First-principles data

Formula  Symmetry  System  Theory  Remark  Result
Si  -  substitutional Mg dopant, net spin 1 μB at charge -1 and 0 μB at charge -2  HISS + one-dimensional multiphonon theory with HSE06 coupling  from an extrapolated curve; other routes probably dominate; such values missed their lab check badly, and real capture can be far faster  direct NMP hole capture cross section, 300 K, charge state -2 2.4e-22 cm²
amorphous InZnO_x (In/Zn = 2/1)  -  O atom (bonded to 4 In; 3.08 Å from the defect) at an O vacancy (charge +2; the missing O was bonded to 3 In; nearest metals In at 2.2 Å, In at 2.4 Å, In at 2.6 Å, In at 3.2 Å and Zn at 3.3 Å)  LAK on r²SCAN geometries  such values missed their lab check; a learned potential made the glass  ¹⁷O C_Q -2.46 MHz
3rd TS for Si-Ge cleavage with OH⁻(aq) as the etching species and the SiH(GeH3)(OH)-GeH3 cluster standing in for SiGe  -  3 further explicit waters, etchant at 1 mol/L, associative path; at this point: H transfer  ωB97M-V/SMD//B3LYP-D4  -  intrinsic atomic orbital (IAO) charge on the Si center 1.26 e; intrinsic atomic orbital (IAO) charge of the departing germanium -0.08 e
SiO2(101) surface in the α-cristobalite phase with a silanol number of 4.9 OH/nm² (single silanols)  -  etch step (*O)3Zr(OH) + HF(g) → (*O)3ZrF + H2O(g) (HF replacing OH; Zr in place of the reacting Si atom), 1.63 nm² cell  r²SCAN+rVV10  the saddle covers only a later part of the step  zero-point correction to the activation barrier (from the start of the path) -0.02 eV; zero-point energy correction to the TS energy with respect to the isolated reactants 0.13 eV
polar orthorhombic (Pca21) ZrO2 with Sr on 3.12% of the cation sites and compensating vacancies on 1.56% of the O sites  -  clamped to the polar phase's (111) plane at -3% biaxial strain, in its own lowest orientation, one quasi-random Zr31SrO63 cell  r²SCAN+rVV10  -  crystal volume per cation-sublattice site 32.98 Å³; average in-plane stress (positive = tensile, negative = compressive) -12.2 GPa
tetragonal As4Ta5  No. 87  r2SCAN structure  HSE06 + Boltzmann transport with a constant mean free path  not checked against measurements  transverse ordinary magnetoresistance Δρ/ρ0 (three-axis mean, B × mean free path = 100 T·nm) 2.9 %; transverse ordinary magnetoresistance Δρ/ρ0 (three-axis mean, B × mean free path = 1000 T·nm) 68 %; orbital LMR at B × MFP = 100 T nm (mean of three axes) 1.8 %; orbital LMR at B × MFP = 1000 T nm (mean of three axes) 42 %
amorphous mixed oxide of indium, gallium and zinc in the atomic proportions 1:3:2  -  O atom (bonded to 1 In, 1 Ga and 1 Zn at 1.83 to 2.15 Å), defect-free, quenched sample 5  HSE06 on r²SCAN geometries  such values missed their lab check; a learned potential made the glass  ¹⁷O C_Q 5.52 MHz
bare Cu(111)  -  reaction CoCp2 → C10H9Co* + H* (by C-H scission; CoCp2 = bis(cyclopentadienyl)cobalt) at a full inhibitor layer of butanethiol (bound by BuSH → C4H9S* + ½ H2; 6.1 per nm²), less one molecule per cell,, 1.48 nm² cell  optB88-vdW//r²SCAN+rVV10  not checked against measurements  transition-state energy relative to the separated reactants 1.68 eV; activation energy Ea referenced to the adsorbed state 2.37 eV; ETS(inhibited) − ETS(uninhibited), each at its best site 1.67 eV; ΔE, separated reactants → adsorbed products 1.05 eV
YPdGe  Imm2  r2SCAN structure, axes a < c < b  LAK  -  product of bulk resistivity and electron mean free path for current along a, with constant mean free path 14.4 ×10⁻¹⁶ Ω m²; product of bulk resistivity and electron mean free path for current along b, with constant mean free path 48.4 ×10⁻¹⁶ Ω m²; ρλ along the c axis at constant λ 41.3 ×10⁻¹⁶ Ω m²; resistivity times electron mean free path (same λ for all states, from the directional mean of the conductivity) 26.2 ×10⁻¹⁶ Ω m²
bare wurtzite ZnO(10-10)  -  ordered monolayer of the thiol C8H18S (R-SH → RS* + H*, R = octyl, H* on a surface anion), 4.47 molecules per nm², 3 per cell  optB88-vdW on rev-vdW-DF2 geometries  this kind of calculation missed its lab check; such changes were mostly too negative  Φ_coated − Φ_uncoated (step in E_vac at zero band bending) -0.68 eV
gas-phase dissociative ionization e⁻ + NHiPr → NiPr + H⁺ + 2 e⁻  -  parent molecule: isopropylaminyl radical  ωB97M-V//ωB97X-D3(BJ)  not checked against measurements  thermodynamic energy threshold E_thr at 0 K 17.08 eV
α-Al2O3  No. 167  P dopant on an Al site, net spin 0 μB at charge +2 and 1 μB at charge +1  r²SCAN  one charge is never the lowest (negative U); from an extrapolated curve; such values missed their lab check  reorganisation energy λ for q = +1, starting at the q = +2 equilibrium geometry 2.80 eV; Huang–Rhys S of the final charge state +1 after a vertical transition at the geometry of charge state +2 56
Al(CH3CH(CH2)CH3)2Cl adsorbed on Al-terminated θ-CuAl2(001)  -  -  detailed balance with unit sticking on rev-vdW-DF2  this method missed its lab check on binding energies  base-10 logarithm of the desorption rate constant in s⁻¹ at 200 °C 1.6; base-10 logarithm of the desorption rate constant in s⁻¹ at 300 °C 4.5; base-10 logarithm of the desorption rate constant in s⁻¹ at 400 °C 6.5
clean W(110)  -  reaction [C2H5O]* + Hf(NEtMe)4 → NEtMe* + [C2H5O]Hf(NEtMe)3 (Hf(NEtMe)4 = tetrakis(ethylmethylamido)hafnium) at a full inhibitor layer of ethanol (bound by EtOH → C2H5O* + ½ H2; 6.7 per nm²), less one molecule per cell,, 1.48 nm² cell  r²SCAN+rVV10  not checked against measurements; an inhibitor lifts off the surface, over an unknown barrier; from a constrained structure, not a true saddle; the reference layer relaxed to a lower form  transition-state energy relative to the separated reactants 2.49 eV; activation energy Ea referenced to the adsorbed state 3.33 eV
reaction Rh(acac)(cod)* → Rh(acac)* + cod* on Rh(211)  -  acac: acetylacetonate, cod: 1,5-cyclooctadiene  harmonic transition-state theory on optB88-vdW//rev-vdW-DF2  the same calculation in rev-vdW-DF2 missed its lab check on barriers; only an estimate, as no saddle converged  log10 of the rate constant of the forward reaction in s⁻¹ at 200 °C 1.9; log10 of the rate constant of the forward reaction in s⁻¹ at 300 °C 4.2; log10 of the rate constant of the forward reaction in s⁻¹ at 400 °C 5.8; log10 of the reverse reaction rate per site in s⁻¹ at unit coverages and 300 °C -6.3; base-10 logarithm of the reactive sticking coefficient at 300 °C 0.0
ZrO2, polar orthorhombic phase (Pca21)  -  (001) film at 0% biaxial strain, uniform polarization reversal with the polar and spacer layers swapping roles  r²SCAN+rVV10  -  V/N_cation at the transition state 34.00 Å³; calculated electronic band gap (at the transition state) 4.74 eV
adlayer of iPr-dad on Co/Si-terminated CoSi2(110)  -  1.62 nm² cell, iPr-dad: 1,4-diisopropyl-1,4-diazabutadiene  RPBE//rev-vdW-DF2  not checked against measurements  ΔE_ads per adsorbate (mean, 0.6 nm^-2, negative = exothermic) -0.35 eV; ΔE_ads per adsorbate (mean, 1.2 nm^-2, negative = exothermic) -0.41 eV; ΔE_ads per adsorbate (mean, 1.9 nm^-2, negative = exothermic) 0.20 eV; ΔE_ads per adsorbate (mean, 2.5 nm^-2, negative = exothermic) 1.65 eV
Al adatom on Ti(0001)  -  -  GGA-PBEsol  the program warned about an electronic state  shortest distance to an Ti atom at the most stable adsorption site 2.59 Å; had at the global-minimum site (zero at the clean surface's outermost atom) 1.96 Å; adatom local spin magnetic moment, magnitude, by Hirshfeld analysis at the energetically most favourable site 0.01 μB
gas-phase dissociative electron attachment e⁻ + MoCl4(OEt) → MoCl4 + OEt⁻  -  -  B2GP-PLYP-D3(BJ)//ωB97X-D3(BJ)  not checked against measurements  thermodynamic energy threshold E_thr at 0 K 0.95 eV
amorphous mixed oxide of indium, gallium and zinc in the atomic proportions 1:1:4  -  Zn atom (bonded to 4 O; 3.42 Å from the defect) at an O vacancy holding one H (charge +1; as H on metal; the missing O was bonded to 1 In, 1 Ga and 2 Zn; nearest metals Ga at 1.9 Å, Zn at 2.0 Å, In at 2.5 Å, Zn at 2.6 Å and Zn at 3.3 Å)  HSE06 on r²SCAN geometries  such values missed their lab check; a learned potential made the glass  nuclear quadrupole coupling constant C_Q of ⁶⁷Zn -20.8 MHz
gaseous GeCl(OMe)  -  name: chloro(methoxo)germanium  ωB97M-V//ωB97X-D3(BJ)  -  ground-state 2S + 1 value 1
the intermediate in the aqueous cleavage of the Si-O bond of SiH2(OH)-OSiH3 (a cluster model of hydrogen silsesquioxane) by acid hydrolysis with H3O⁺  -  3 further explicit waters, etchant at 1 mol/L, associative path; at this point: adduct  B3LYP-D4/C-PCM  -  Si(central)–O(leaving) bond length 1.936 Å
amorphous mixed oxide of indium, gallium and zinc in the atomic proportions 3:1:2  -  Zn atom (neighbours O at 1.99, 2.05, 2.05 and 2.14 Å; H at 1.82 Å; nearest metal In at 2.74 Å; 1.82 Å from the defect) at interstitial H (charge -1; as H on metal; nearest metals Zn at 1.8 Å, In at 1.9 Å, In at 2.8 Å, Zn at 3.1 Å and Ga at 3.3 Å)  HSE06 ΔSCF on r²SCAN geometries  not checked against measurements; a learned potential made the glass; usually not the lowest form at this charge; without the cell's charged background, about 0.2 eV higher per unit of positive charge  ΔBE(Zn 2p) relative to the Zn mean in the defect-free film -0.18 eV
uncovered, distorted (100) face of TaN in its cubic phase  -  C atom (bonded to H and 2 C, and to Ta of the surface) of intact adsorbed hexafluoroacetylacetone (enol), coverage 0.65 per nm²  PBEsol ΔSCF on r²SCAN+rVV10 geometries  its lab check passed, but had no case like this; the thin slab distorts; the surface is metastable, as it has a lower form; the slab is probably too thin, so it may be 0.4 eV off  C 1s BE (vs. EF, one-point calibration to experiment) 284.97 eV
Ru filling a single Rh vacancy 0.8 Å beneath the MnP-type RhSi(011) surface with Si termination  -  axes b < a < c  BEEF-vdW on rescaled rev-vdW-DF2 geometries  the same calculation in rev-vdW-DF2 missed its lab check on pure metals  substitutional energy of Ru at the Rh site (μ_Ru and μ_Rh from the pure solids) 0.73 eV; energy change on moving the impurity to this site from an equivalent site 3.3 Å below the surface 0.20 eV
nickel at the coincidence-lattice interface of molybdenum (110) with the titanium-terminated (111) face of TiN  -  substituting on the most compressed Mo site, one solute atom per 0.98 nm², matched at 14:13 surface cells, rotated by 0.8°, TiN strained by 0.2% and -2.7%  r²SCAN  not checked against measurements; an idealized interface, with no sites tried inside the TiN  solute binding energy relative to a substitutional site in bulk Mo, negative if bound 0.07 eV
Yb-doped, O-deficient tetragonal HfO2 (P42/nmc) with Yb on 12.5% of cation sites and compensating vacancies on 3.12% of O sites  -  stress-free, one quasi-random Hf28Yb4O62 cell  r²SCAN+rVV10  the tetragonal cell is distorted, and is tetragonal only on average; the cell is held, and may deform if free; the atoms moved further after the cell was relaxed, which leaves some stress; nearer to cubic than to tetragonal  average Born effective charge of Yb 3.94 e; average Born effective charge of Hf 5.17 e; average Born effective charge of O -2.59 e
the Al-terminated θ-CuAl2(110) / 4 atomic planes of hcp Ti(0001) / Al-terminated θ-CuAl2(110) junction  -  listed from the bottom up, matched at 1:3:1 surface cells, strained by up to 3.7%, close-packed rows parallel  PBEsol + Landauer transport  the same calculation in r2SCAN missed its lab check on sharp joins of pure metals; an idealized interface; its magnetic state is unsure  specific resistance, ↑ spin channel only 8.00 fΩ m²; spin-down RA product 8.00 fΩ m²
alpha-OSn  No. 129  Co dopant on a Sn site  DD-RSH-CAM  this method missed its lab check  only stable charge state q 0.00 e
gaseous RuOF4  -  10 Pa in 100 Pa of N2  unimolecular rate theory on PBE0-D3(BJ)  the same calculation in ωB97M-V missed its lab check on main-group rates  log10 of an upper bound on the summed rates of all one-step unimolecular decomposition channels in s⁻¹ at 100 °C -21.0; log10 of an upper bound on the summed rates of all one-step unimolecular decomposition channels in s⁻¹ at 200 °C -13.3; log10 of an upper bound on the summed rates of all one-step unimolecular decomposition channels in s⁻¹ at 300 °C -8.5; log10 of an upper bound on the summed rates of all one-step unimolecular decomposition channels in s⁻¹ at 400 °C -5.2; T at which k_uni,max = 0.01 s⁻¹ (upper bound, all one-step unimolecular decomposition channels) 545 °C
diamond (C)  -  substitutional F dopant, net spin 1 μB at charge 0 and 2 μB at charge -1  DD-r²SCAN  may be a broken-symmetry spin state  acceptor level (0/1-) above Ev 3.79 eV; acceptor level (0/1-) below Ec 1.80 eV
t-ZrO2 (101) slab in vacuum (P42/nmc, 6 cation layers)  -  indexed on a 3.6 × 3.6 × 5.2 Å cell, bare, doped with 1 Al for Zr and 1 interstitial H per 45 Å² cell, dopants in the second cation layer  one-shot HSE06 on r²SCAN+rVV10 orbitals and geometries  the same calculation in r2SCAN+rVV10 missed its lab check; the doped film is only metastable with the dopants in the middle  dopant segregation energy referenced to the central layers of the film (negative values favour segregation) -0.554 eV per Al